First-principles data

Crystal; Symmetry; System; Functional; Remark; Work function [eV]
antimony phosphide (SbP); R3m, rhombohedral; sheet, 2 ML; DFT-LDA; doubtful; 4.0
WMo2ReSe8; Pm, monoclinic; sheet, 2 ML; optB86b-vdW; -; 4.0
VFe2Pt3; P4/mmm, tetragonal; (1 0 1) facet, 10.5 Å slab; r2SCAN meta-GGA; doubtful; 4.7
niobium disulfide (NbS2); -; sulfur-site arsenic (As(S)) in a sheet, 1-in-24 replacement; DFT (PBEsol); -; 5.4
ScHf4Rh5; P4/mmm, tetragonal; (1 1 0) facet, 9.2 Å slab; DFT-LDA; -; 3.9
Pt3Ag2; R-3m, rhombohedral; (0001) facet, 11.7 Å slab; DFT (PBEsol); -; 6.0
Y5GaAl4; P4/mmm, tetragonal; (1 0 1) facet, 10.5 Å slab; TASK; -; 3.1
BaZnAl3; -; (100) film, slab thickness of about 13 Å; r2SCAN meta-GGA; -; 3.5
ScZrZn2; -; (010) film, about 14 Å thick ({110} on the underlying cubic axes); r2SCAN meta-GGA; -; 4.0
Pt3Ge2Si2; C2/m, monoclinic; (0 0 1) facet, 14.9 Å slab; DFT (PBEsol); -; 4.6
SnAu; Pm-3m, cubic; (1 1 0) facet, 7.4 Å slab; DFT-LDA; -; 4.7
Ru3RhAl4; P4/mmm, tetragonal; (1 1 0) facet, 10.5 Å slab; SOGGA; -; 4.8
Pt2Pd; I4/mmm, tetragonal; (1 1 0) facet, 5.9 Å slab; DFT (PBEsol); -; 5.6
RhPt2B; Pmmn; (100) surface, 8.3 Å film; DFT (PBEsol); doubtful: the cells may differ in a second way, such as a distortion that only some of them made, so their differences needn't come from the stated change; 5.3
TiTaW2; Imm2, orthorhombic; (0 1 0) facet, 6.8 Å slab; vdW-DF2; -; 4.9
Ti2PdN; P63/mmc, hexagonal; (11-20) facet, 7.4 Å slab; HSE06 hybrid DFT; -; 3.4